Computed values

With r2SCAN, we obtain for intermetallic CaPd3Sn (Cmcm) a Ca 3d contribution to N(E_F) in states per eV per Ca atom of 0.25, a Pd 4d contribution to N(E_F) in states per eV per Pd atom of 0.29, a Sn 5s contribution to N(E_F) in states per eV per Sn atom of 0.083 and a Sn 5p contribution to N(E_F) in states per eV per Sn atom of 0.60.
With r2SCAN, we obtain for Ba5Si2N6 (C2/c) an average Bader charge of Ba of 1.37 e, an average Bader charge of Si of 3.05 e and an average Bader charge of N of -2.16 e.
With r2SCAN, we obtain for SrNi5Ge2 (strontium nickel germanide) (Immm) a Sr 4d contribution to N(E_F) in states per eV per Sr atom of 0.41, a Ni 3d contribution to N(E_F) in states per eV per Ni atom of 0.59, a Ge 4s contribution to N(E_F) in states per eV per Ge atom of 0.029 and a Ge 4p contribution to N(E_F) in states per eV per Ge atom of 0.45.
Calculations on intermetallic ZnIn2Ga3 (Cm) with r2SCAN yield a bulk modulus K of 53 GPa.
With r2SCAN, we obtain for Pt2Si3 (platinum silicide) (Pnma) an average interband contribution to Im(ε) in the 800–2500 nm range of 24.
Calculations on Sc4SnO (scandium tin oxide) (C2/c) with r2SCAN yield a reflectivity (450 nm) of 45 %, a reflectivity (550 nm) of 46 %, a reflectivity (633 nm) of 48 % and a reflectivity (650 nm) of 48 %.
Calculations on intermetallic Y4Ir3 (R-3m) with r2SCAN yield a bulk modulus K of 108 GPa.
Calculations on At2 Fr1 Li1 (P4/nmm) with r2SCAN+rVV10 yield a mean Fr Bader volume of 46.9 Å³, a mean Li Bader volume of 4.3 Å³ and a mean At Bader volume of 62.3 Å³.
Calculations on intermetallic Ba2RhPd3In4 (P-4m2) with r2SCAN yield an electron occupation of the 5p subshell per barium atom of 5.9, an E_F-referenced center of mass of the occupied Ba 5p partial DOS of -13.60 eV, an electron occupation of the 4d subshell per rhodium atom of 8.6, an E_F-referenced center of mass of the occupied Rh 4d partial DOS of -1.88 eV, an electron occupation of the 4d subshell per palladium atom of 9.4 and an E_F-referenced center of mass of the occupied Pd 4d partial DOS of -3.01 eV.
Calculations on ZnPuO4 (zinc plutonium oxide) (Pnc2) with HSE06 yield a theoretical direct band gap of 2.29 eV.
Calculations on Sr4Au3Bi (I4/mmm) with r2SCAN yield an optical dielectric constant (real part, 633 nm) of -5.6 and an optical dielectric constant (imaginary part, 633 nm) of 21.
With r2SCAN+rVV10, we obtain for Rb3FeSe4 (rubidium iron selenide) (C2) a minimum Fe–Se interatomic distance of 2.32 Å, a d_NN(Se–Se) of 2.39 Å and a minimum Rb–Se interatomic distance of 3.32 Å.